Simulation summary

a-InGaZnO (In:Ga:Zn = 3:2:1), In atom (with a share of the trapped electrons; neighbours O at 2.11, 2.18, 2.21 and 2.37 Å; nearest metal In at 2.88 Å; 5.15 Å from the defect) at interstitial H (charge -1; as a hydroxyl; nearest metals Zn at 2.4 Å, Zn at 2.6 Å, Ga at 2.7 Å, In at 2.7 Å and In at 3.0 Å) by DFT-r2SCAN (remark: not checked against measurements; a learned potential made the glass; metals trap two of the electrons, and in HSE06 such forms are almost never as stable as charge +1; includes a lasting rearrangement of the glass; without the cell's charged background, about 0.2 eV higher per unit of positive charge; with the core hole its sign may differ) → initial-state In 1s binding-energy shift (relative to its element's mean in the defect-free film) 0.43 eV, initial-state In 1s binding-energy shift (relative to the same atom without the defect) 0.14 eV
amorphous In-Ga mixed oxide with a molar In-to-Ga ratio of 2:1, In atom (bonded to 6 O; 2.73 Å from the defect) at interstitial H (charge -1; as a hydroxyl; nearest metals In at 2.5 Å, Ga at 2.6 Å, In at 2.6 Å, In at 2.7 Å and In at 3.3 Å) by DFT-r2SCAN (remark: not checked against measurements; a learned potential made the glass; metals trap two of the electrons, and in HSE06 such forms are almost never as stable as charge +1; without the cell's charged background, about 0.2 eV higher per unit of positive charge; with the core hole its sign may differ) → initial-state In 1s binding-energy shift (relative to its element's mean in the defect-free film) -0.06 eV, initial-state In 1s binding-energy shift (relative to the same atom without the defect) 0.15 eV